DFT results

1. cubic K₃Sb, neutral potassium vacancy (V_K) (next to 8 K), 32-atom simulation cell: GGA-PBE (remark: doubtful) total magnetic moment per cell 0.000 μ_B, largest on-site spin moment 0.000 μ_B
2. bcc Fe [Im3̄m, #229], nickel on a lattice site (Ni_Fe), 1 of 32 replaced: GGA-PBEsol (remark: doubtful) total magnetic moment per cell 67.7 μ_B
3. tetragonal InSc₂AlN₄ (indium scandium aluminum nitride) [P4̄m2, #115], neutral aluminum vacancy (V_Al), 32-atom simulation cell: GGA-PBEsol (remark: doubtful: the moment doesn't fit the electron count, so bands are partly filled on this k-mesh) total magnetic moment per cell 0.873 μ_B, largest on-site spin moment 0.130 μ_B
4. monoclinic GeSi₃O₈ [C2/m, #12], nitrogen replacing oxygen (N_O) (site 1 of 3), 12.5% N substitution: GGA-PBEsol total magnetic moment per cell 1 μ_B, largest on-site spin moment 0.544 μ_B
5. ZnSb2O4 [P42/mbc], Cu substituting for Zn, 1 in 4: GGA-PBE total magnetic moment per cell 1 μ_B, largest on-site spin moment 0.621 μ_B
6. orthorhombic BN [Cmc2₁, #36], neutral boron vacancy (V_B), -3% biaxial strain in the (101̄0) plane, 32-atom supercell: GGA-PBE total magnetic moment per cell 3 μ_B, largest on-site spin moment 0.673 μ_B
7. rhombohedral Bi₂FeAlO₆ (bismuth iron aluminum oxide) [R3, #146], zinc replacing iron (Zn_Fe), 1 of 4 replaced: GGA-PBEsol (remark: not the ground state) total magnetic moment per cell 14 μ_B, largest on-site spin moment 3.688 μ_B
8. trigonal InGa₂N₃ (indium gallium nitride) [P3m1, #156], lead replacing indium (Pb_In) (site 1 of 2), 1 of 6 replaced: GGA-PBE (remark: doubtful) total magnetic moment per cell 0.121 μ_B, largest on-site spin moment 0.018 μ_B
9. orthorhombic PbHfO₃ (lead hafnium oxide) [Pbam, #55], indium replacing lead (In_Pb) (4-fold site), 1 of 8 replaced: r2SCAN+rVV10 (remark: doubtful) total magnetic moment per cell 1 μ_B
10. trigonal Cd₃Zn₃S₄Se₂ [P3m1, #156], neutral cadmium vacancy (V_Cd) (site 3 of 3), 36-atom simulation cell: WC (remark: doubtful) total magnetic moment per cell 0.192 μ_B, largest on-site spin moment 0.025 μ_B
11. rhombohedral Li₄NI [R3̄m, #166], neutral iodine vacancy (V_I), 24-atom simulation cell: DFT-LDA (remark: doubtful) total magnetic moment per cell 0.110 μ_B, largest on-site spin moment 0.014 μ_B
12. defect chalcopyrite CdGa₂Se₄ [I4̄, #82], neutral gallium vacancy (V_Ga) (site 1 of 2), 35-atom simulation cell: GGA-PBE total magnetic moment per cell 1 μ_B, largest on-site spin moment 0.121 μ_B
13. rhombohedral KH₃F₄ [R3̄c, #167], neutral fluorine vacancy (V_F) (next to 3 H), 32-atom simulation cell: PW91 total magnetic moment per cell 1 μ_B, largest on-site spin moment 0.193 μ_B
14. monoclinic MnWO₄ (manganese tungsten oxide) [P2/c, #13], niobium replacing tungsten (Nb_W), 1 of 4 replaced: GGA-PBEsol total magnetic moment per cell 19 μ_B, largest on-site spin moment 4.155 μ_B
15. Ag2SiTeO6 [R3], Bi substituting for Si, 1 in 4: GGA-PBE (remark: doubtful) total magnetic moment per cell 0.000 μ_B, largest on-site spin moment 0.000 μ_B
16. TiMoN2 [P3m1], O substituting for N (site 2 of 4), 25% O: r²SCAN (remark: doubtful) total magnetic moment per cell 0.227 μ_B